Calculations on Ru3MnSi8 [C2/m] with DFT-r2SCAN yield a calculated density of 5.89 g/cm3, an energy relative to competing phases of 7 meV atom⁻¹ and a cohesive energy (E_coh) of 5.43 eV atom⁻¹.